Computed values

With WC, we obtain for Ir2ZnGa (P4/mmm) a density of states within about 0.2 eV of the Fermi energy of 0.216 states/eV per atom and a mean Fermi velocity ⟨vF⟩ of 9.991 10⁵ m/s.